DFT results

Formula & Symmetry & Case & Method & Remark & Result \\
\hline
Cu$_{2}$ZnSnTeSe$_{3}$ & Cm & - & r²SCAN + SOC & The undoped crystal's own electrons and holes change the coefficient by 10 μV/K or more up to 10¹⁹ per cm³ at 300 K, up to 10²⁰ at 600 K and up to 10²⁰ at 900 K, and the second set's often at heavier doping and lower temperature too. Those values, of which some even have their sign reversed, hang on the overlap, and on giving electrons and holes the same relaxation time. r2SCAN can close a real gap. HSE06 gives these bands a gap of 0.48 eV & undoped Seebeck coefficient (best conducting, 300 K) 16 μV/K; undoped Seebeck coefficient (best conducting, 600 K) -5 μV/K; undoped Seebeck coefficient (best conducting, 900 K) -9 μV/K; undoped Seebeck coefficient (second, 300 K) -72 μV/K; undoped Seebeck coefficient (second, 600 K) -74 μV/K; undoped Seebeck coefficient (second, 900 K) -77 μV/K \\
lithium hydroxide & P4/nmm & - & r²SCAN and r²SCAN+rVV10 & - & highest polar longitudinal frequency 3839 cm-1 \\
SrGe2B2O8 & Pnma & - & r²SCAN & - & isochoric specific heat at 298 K 0.531 J/(g K) \\
BaLaGa3O7 & Cmm2 & at 300 K & r²SCAN & - & lattice thermal conductivity within one 100 nm grain (a) 1.6 W/(m K); lattice thermal conductivity within one 100 nm grain (b) 1.5 W/(m K); lattice thermal conductivity within one 100 nm grain (c) 1.3 W/(m K) \\
calcium zirconium phosphate & R$\bar{3}$ & - & r²SCAN & - & nearest neighbours (P–O) 1.52 Å; nearest neighbours (Zr–O) 2.02 Å; nearest neighbours (Ca–O) 2.45 Å \\
Y$_{6}$Mg$_{5}$In & Cmmm & - & r²SCAN & - & plasma energy 3.1 eV; root mean square Fermi speed 0.31 ×10⁶ m/s; states of both spins at Fermi level 1.04 per eV per atom; electron phonon coupling lambda 0.36; transport electron phonon coupling 0.40; phonon energy below which half of the transport coupling lies 13 meV \\
Sr3MoO6 & R-3 & at 300 K & r²SCAN & - & frequency below which heat is carried (50%) 47 cm-1; frequency below which heat is carried (90%) 118 cm-1 \\
ThNiIn & P$\bar{6}$2m & - & PBEsol + SOC & - & plasma energy (a) 2.3 eV; plasma energy (c) 3.4 eV \\